* Ag diffusion along the coincidence interface of Cu(111) with Ti(0001), matched at 4:3 surface cells, rotated by 30°, Ti strained by -0.6% and -0.6%: RPBE (remark: the same calculation in r2SCAN missed its lab check; an idealized interface) Ag_Cu–V_Cu pair migration barrier along [-101] 0.65 eV, Ag_Cu–V_Cu pair migration barrier along [1-21] 0.65 eV